- hydroxylated (111) surface of bixbyite Y2O3 with 3.1 bridging OH groups per nm², following adsorption of 2.1 HCl per nm², 1.94 nm² cell: r2SCAN+rVV10 (remark: a rebuilt layer, which a real surface needn't reach; from a provisional projection) mean Cl-Y ICOHP for added chlorine bonded to 3 Y -2.02 eV, mean ICOBI per Cl–Y bond, added Cl with 3 Y neighbours 0.29
- surface reaction MoBr4_ad → MoBr3_ad + Br_ad on Si-terminated MoSi2(112) (tetragonal phase) in the presence of 7.3 coadsorbed H per nm², 1.24 nm² cell: RPBE//rev-vdW-DF2 (remark: the surface itself rearranges; the layer rearranges into a higher form than its reference, and a lower one may exist) forward activation barrier from the adsorbed reactant 0.00 eV, apparent activation energy relative to the gas-phase reactant 0.06 eV, ΔΔE_TS (covered − clean, each vs. gas phase) 1.47 eV
- non-crystalline InGaZnO4, reaction In-O + NH3 → In-NH2 + H-O of one molecule with one In-O bond, at one 2.09 Å bond picked for a low transition state, with the attacked In bonded to 5 O, and the leaving O to 1 Zn and 2 In at angles of 93° and 132° to the bond: transition-state theory on r2SCAN+rVV10 (remark: not checked against measurements; a learned potential made the glass; other bonds change too; the search is unsure in glasses with a metal; rough, as the saddle's unstable mode wasn't resolved; a higher saddle may lie on the way; no tunnelling or back reaction) log₁₀ of the elementary-step rate constant in s⁻¹ once the molecule has reached the bond, at 400 °C 8.1, log₁₀ of the elementary-step rate constant in s⁻¹ once the molecule has reached the bond, at 900 °C 10.1
- α-cristobalite SiO2(101) surface with 4.9 single silanol groups per nm², band of the bend of OH bonded to Si (mixed with the Si-O stretch of OH bonded to Si; motion of the slab's own bonds; the lower in wavenumber of 2 such; one mode per cell) at the reacting site before the step Hf-O-H* + ZnEt2 → Hf-O-ZnEt* + C2H6 (earlier: HfCl4 binds at O-H and loses Cl as HCl, then H2O replaces the grafted group's Cl with OH, releasing HCl (three times)), 1.6 nm² cell: GGA-PBEsol (remark: such values missed their lab check in r2SCAN+rVV10) harmonic frequency ω 886 1/cm